DFT results

| crystal | system | method | remark | result |
|---|---|---|---|---|
| W(110) without adsorbates | one impact of a neutral 5 eV Cl atom, incidence: normal, aim offset: 0.1 Å from the highest W, impact parameters: 0.10 Å (W, top) and 1.48 Å (W, 2.1 Å below top), slab: 0 K, depth origin: highest host atom (negative = above) | r²SCAN molecular dynamics | one trajectory, not a mean | distance from the projectile to its nearest atom (at 1.3 fs) 3.57 Å; distance from the projectile to its nearest atom (at 11.5 fs) 2.94 Å; distance from the projectile to its nearest atom (at 21 fs) 2.29 Å; distance from the projectile to its nearest atom (at 33.6 fs) 1.68 Å; distance from the projectile to its nearest atom (at 37.1 fs) 1.76 Å; distance from the projectile to its nearest atom (at 50.1 fs) 2.59 Å |
| NHNH on Ni(111) | - | RPBE//rev-vdW-DF2 | the same calculation in rev-vdW-DF2 missed its lab check on binding energies | harmonic free energy of adsorption at 10 Pa (200 °C) 0.34 eV; harmonic free energy of adsorption at 10 Pa (300 °C) 0.60 eV; harmonic free energy of adsorption at 10 Pa (400 °C) 0.86 eV |
| isolated neutral Na–Kr diatomic system | spin treatment: unrestricted, state: lowest found | scalar-relativistic LDA | unlike r2SCAN's | net number of unpaired spins (0.3 Å apart) 1 |
| unsupported 6-cation-layer slab model of the (100) surface of cubic fluorite CeO2 (Fm-3m) | 1 H2O(ads) per side per cell, cell area 29 Å² | HSE06 on r²SCAN+rVV10 geometries | not checked against measurements | energy relative to the bulk cubic (fluorite, Fm-3m) phase and free H2O at 0 K 229.6 meV per cation |